| formula | case | method | remark | result |
|---|---|---|---|---|
| In-Ga-O in the amorphous phase (In:Ga at. ratio 1:5) | O atom (bonded to 3 Ga at 1.87 to 2.03 Å), defect-free, quenched sample 1 | LAK on r2SCAN geometries | such values missed their lab check; a learned potential made the glass | ¹⁷O quadrupolar coupling constant C_Q 5.92 MHz |
| a-InGaZnO4 model prepared by cooling at 3 K/ps | O atom (bonded to 1 In, 2 Ga and 1 Zn; 2.61 Å from the defect) at an O vacancy holding two H (charge +2; as one H on metal and a hydroxyl; the missing O was bonded to 3 In and 1 Zn; nearest metals In at 2.1 Å, In at 2.1 Å, In at 2.6 Å, Zn at 2.7 Å and Ga at 3.2 Å) | LAK on r2SCAN geometries | such values missed their lab check; a learned potential made the glass | ¹⁷O quadrupolar coupling constant C_Q 2.01 MHz |
| a-InGaZnO (In:Ga:Zn = 1:3:2) | O atom (bonded to 1 In and 2 Ga; 3.37 Å from the defect) at interstitial H (charge -1; as a hydroxyl; nearest metals Zn at 2.5 Å, In at 2.7 Å, Ga at 2.8 Å, In at 2.8 Å and In at 3.0 Å) | HSE06 on r2SCAN geometries | such values missed their lab check; a learned potential made the glass; metals trap two of the electrons, and in HSE06 such forms are almost never as stable as charge +1; includes a lasting rearrangement of the glass | ¹⁷O quadrupolar coupling constant C_Q 5.22 MHz |
| amorphous Ga2O3 | O atom (bonded to 3 Ga; 3.30 Å from the defect) at interstitial H (charge +1; as a hydroxyl; nearest metals Ga at 2.5 Å, Ga at 2.7 Å, Ga at 2.8 Å, Ga at 2.8 Å and Ga at 2.8 Å) | LAK on r2SCAN geometries | such values missed their lab check; a learned potential made the glass | ¹⁷O quadrupolar coupling constant C_Q 3.78 MHz |
| a-In2O3 | O atom (bonded to 3 In at 2.06 to 2.16 Å), defect-free, quenched sample 3 | HSE06 on r2SCAN geometries | such values missed their lab check; a learned potential made the glass | ¹⁷O quadrupolar coupling constant C_Q -5.24 MHz |
| In-Ga-O in the amorphous phase (In:Ga at. ratio 3:1) | O atom (bonded to 4 In; 3.71 Å from the defect) at an O vacancy (charge +2; the missing O was bonded to 4 In; nearest metals In at 2.4 Å, In at 2.5 Å, In at 2.6 Å, In at 3.1 Å and In at 3.2 Å) | LAK on r2SCAN geometries | such values missed their lab check; a learned potential made the glass; includes a lasting rearrangement of the glass | ¹⁷O quadrupolar coupling constant C_Q -3.62 MHz |
| a-InGaZnO (In:Ga:Zn = 4:1:1) | O atom (bonded to 3 In and 1 Ga; 2.45 Å from the defect) at an O vacancy holding one H (charge +1; as H on metal; the missing O was bonded to 2 In and 2 Ga; nearest metals Ga at 1.8 Å, Ga at 2.0 Å, In at 2.3 Å, In at 2.4 Å and Ga at 3.4 Å) | HSE06 on r2SCAN geometries | such values missed their lab check; a learned potential made the glass | ¹⁷O quadrupolar coupling constant C_Q 3.32 MHz |
| a-InGaZnO (In:Ga:Zn = 1:1:4) | O atom (bonded to 4 Zn; 3.36 Å from the defect) at an O vacancy holding two H (charge 0; as two H on metals; the missing O was bonded to 4 Zn; nearest metals Zn at 1.9 Å, Zn at 2.0 Å, Zn at 2.1 Å, Zn at 2.1 Å and Zn at 3.7 Å) | HSE06 on r2SCAN geometries | such values missed their lab check; a learned potential made the glass; includes a lasting rearrangement of the glass | ¹⁷O quadrupolar coupling constant C_Q 3.24 MHz |
| a-InGaZnO (In:Ga:Zn = 1:2:1) | O atom (bonded to 1 In and 2 Ga; 3.09 Å from the defect) at an O vacancy (charge 0; the missing O was bonded to 2 Ga and 1 Zn; nearest metals Ga at 1.5 Å, Ga at 1.6 Å, Zn at 2.1 Å, Zn at 3.4 Å and Ga at 3.5 Å) | HSE06 on r2SCAN geometries | such values missed their lab check; a learned potential made the glass | ¹⁷O quadrupolar coupling constant C_Q 5.49 MHz |
| a-InGaZnO (In:Ga:Zn = 2:1:2) | O atom (neighbours Ga at 1.80 Å (which has 4 O), In at 2.11 Å (5 O), In at 2.17 Å (5 O); 1.6 Å from the defect) at an O vacancy (charge +2; the missing O was bonded to 2 In, 1 Ga and 1 Zn; nearest metals Zn at 2.0 Å, Ga at 2.4 Å, In at 2.4 Å, In at 2.4 Å and Zn at 3.2 Å) | HSE06 on r2SCAN geometries | such values missed their lab check; a learned potential made the glass; includes a lasting rearrangement of the glass | ¹⁷O quadrupolar coupling constant C_Q 4.13 MHz; asymmetry η_Q of the quadrupole coupling tensor 0.73 |
| amorphous In-Zn oxide (In:Zn = 1:5) | O atom (bonded to 1 In and 2 Zn; to 1 In and 3 Zn without the defect; 2.95 Å from the defect) at an O vacancy holding one H (charge +1; as H on metal; the missing O was bonded to 1 In and 3 Zn; nearest metals Zn at 1.9 Å, Zn at 2.0 Å, In at 2.4 Å, Zn at 2.8 Å and Zn at 3.1 Å) | HSE06 on r2SCAN geometries | such values missed their lab check; a learned potential made the glass | ¹⁷O quadrupolar coupling constant C_Q 4.09 MHz |
| a-InGaZnO (In:Ga:Zn = 10:1:1) | O atom (bonded to 3 In and 1 Ga; 2.47 Å from the defect) at interstitial H (charge +1; as a hydroxyl; nearest metals In at 2.5 Å, In at 2.6 Å, In at 2.7 Å, In at 2.9 Å and In at 3.1 Å) | HSE06 on r2SCAN geometries | such values missed their lab check; a learned potential made the glass; includes a lasting rearrangement of the glass | ¹⁷O quadrupolar coupling constant C_Q 2.79 MHz |
| amorphous In-Ga-Zn oxide (In:Ga:Zn = 3:1:1) | O atom (bonded to 2 In, 1 Ga and 1 Zn; 3.44 Å from the defect) at an O vacancy (charge +2; the missing O was bonded to 1 In and 3 Zn; nearest metals Zn at 2.2 Å, Zn at 2.6 Å, In at 2.7 Å, Zn at 2.7 Å and Zn at 3.3 Å) | r2SCAN | such values missed their lab check; a learned potential made the glass | ¹⁷O quadrupolar coupling constant C_Q 2.69 MHz; asymmetry η_Q of the quadrupole coupling tensor 0.50 |
| amorphous In-Ga-Zn oxide (In:Ga:Zn = 3:1:2) | O atom (bonded to 3 In and 1 Zn; 2.52 Å from the defect) at an O vacancy (charge +2; the missing O was bonded to 3 In and 1 Ga; nearest metals Ga at 2.2 Å, In at 2.3 Å, In at 2.4 Å, In at 2.5 Å and Zn at 3.2 Å) | r2SCAN | such values missed their lab check; a learned potential made the glass | ¹⁷O quadrupolar coupling constant C_Q 2.08 MHz; asymmetry η_Q of the quadrupole coupling tensor 0.77 |
| In-Zn-O in the amorphous phase (In:Zn at. ratio 1:1) | O atom (bonded to 1 In and 3 Zn; 3.24 Å from the defect) at interstitial H (charge -1; as a hydroxyl; nearest metals Zn at 2.2 Å, Zn at 2.4 Å, In at 2.6 Å, In at 2.6 Å and In at 2.7 Å) | r2SCAN | such values missed their lab check; a learned potential made the glass; metals trap two of the electrons, and in HSE06 such forms are almost never as stable as charge +1; includes a lasting rearrangement of the glass | ¹⁷O quadrupolar coupling constant C_Q 2.37 MHz; asymmetry η_Q of the quadrupole coupling tensor 0.74 |
| a-InGaZnO (In:Ga:Zn = 4:2:3) | O atom (bonded to 2 In and 2 Zn; 3.50 Å from the defect) at interstitial H (charge -1; as H on metal; nearest metals Zn at 1.7 Å, Zn at 1.8 Å, In at 2.4 Å, In at 3.2 Å and Ga at 3.2 Å) | HSE06 on r2SCAN geometries | such values missed their lab check; a learned potential made the glass; usually not the lowest form at this charge; includes a lasting rearrangement of the glass | ¹⁷O quadrupolar coupling constant C_Q 1.48 MHz |
| a-InGaZnO (In:Ga:Zn = 2:1:1) | O atom (bonded to 1 In, 2 Ga and 1 Zn at 1.90 to 2.27 Å), defect-free, quenched sample 7 | r2SCAN | such values missed their lab check; a learned potential made the glass | ¹⁷O quadrupolar coupling constant C_Q 4.30 MHz; asymmetry η_Q of the quadrupole coupling tensor 0.39 |
| In-Ga-O in the amorphous phase (In:Ga at. ratio 1:1) | O atom (bonded to 2 In and 1 Ga; to 2 In and 2 Ga without the defect; 3.87 Å from the defect) at an O vacancy holding two H (charge +2; as one H on metal and a hydroxyl; the missing O was bonded to 2 In and 1 Ga; nearest metals Ga at 1.9 Å, In at 2.3 Å, In at 2.3 Å, Ga at 3.6 Å and In at 3.7 Å) | LAK on r2SCAN geometries | such values missed their lab check; a learned potential made the glass | ¹⁷O quadrupolar coupling constant C_Q 4.86 MHz |
| a-InGaZnO (In:Ga:Zn = 5:1:6) | O atom (bonded to 1 In and 3 Zn; 2.58 Å from the defect) at interstitial H (charge -1; as a hydroxyl; nearest metals Zn at 2.4 Å, In at 2.6 Å, In at 2.8 Å, In at 2.9 Å and In at 3.1 Å) | HSE06 on r2SCAN geometries | such values missed their lab check; a learned potential made the glass; metals trap two of the electrons, and in HSE06 such forms are almost never as stable as charge +1; includes a lasting rearrangement of the glass | ¹⁷O quadrupolar coupling constant C_Q 2.88 MHz |
| a-InGaZnO (In:Ga:Zn = 1:3:6) | O atom (bonded to 1 Ga and 2 Zn; 3.10 Å from the defect) at interstitial H (charge -1; as a hydroxyl; nearest metals Ga at 2.4 Å, Zn at 2.5 Å, Zn at 2.6 Å, Zn at 2.7 Å and Ga at 2.9 Å) | r2SCAN | such values missed their lab check; a learned potential made the glass; metals trap two of the electrons, and in HSE06 such forms are almost never as stable as charge +1; includes a lasting rearrangement of the glass; the sign means little, as η is near 1 | ¹⁷O quadrupolar coupling constant C_Q 4.34 MHz; asymmetry η_Q of the quadrupole coupling tensor 0.91 |
| a-InGaZnO (In:Ga:Zn = 2:2:1) | O atom (bonded to 2 Ga and 1 Zn at 1.85 to 2.05 Å), defect-free, quenched sample 1 | r2SCAN | such values missed their lab check; a learned potential made the glass | ¹⁷O quadrupolar coupling constant C_Q 4.33 MHz; asymmetry η_Q of the quadrupole coupling tensor 0.83 |
| In-Zn-O in the amorphous phase (In:Zn at. ratio 2:1) | O atom (bonded to 4 In; 3.91 Å from the defect) at an O vacancy (charge +2; the missing O was bonded to 3 In; nearest metals In at 2.2 Å, In at 2.2 Å, In at 2.8 Å, In at 3.3 Å and In at 3.6 Å) | r2SCAN | such values missed their lab check; a learned potential made the glass; includes a lasting rearrangement of the glass | ¹⁷O quadrupolar coupling constant C_Q 1.37 MHz; asymmetry η_Q of the quadrupole coupling tensor 0.68 |
| a-InGaZnO (In:Ga:Zn = 1:4:1) | O atom (bonded to 3 Ga; 3.80 Å from the defect) at an O vacancy (charge +2; the missing O was bonded to 1 In and 2 Ga; nearest metals Ga at 1.7 Å, Ga at 2.1 Å, In at 2.8 Å, Zn at 3.0 Å and Ga at 3.4 Å) | HSE06 on r2SCAN geometries | such values missed their lab check; a learned potential made the glass | ¹⁷O quadrupolar coupling constant C_Q 6.56 MHz |
| Ga-Zn-O in the amorphous phase (Ga:Zn at. ratio 2:1) | O atom (bonded to 2 Ga and 1 Zn; 3.26 Å from the defect) (the higher in coupling of 2 such) at an O vacancy (charge +2; the missing O was bonded to 3 Ga; nearest metals Ga at 2.4 Å, Ga at 2.5 Å, Ga at 2.6 Å, Ga at 2.8 Å and Zn at 3.0 Å) | r2SCAN | such values missed their lab check; a learned potential made the glass; includes a lasting rearrangement of the glass | ¹⁷O quadrupolar coupling constant C_Q 4.23 MHz; asymmetry η_Q of the quadrupole coupling tensor 0.79 |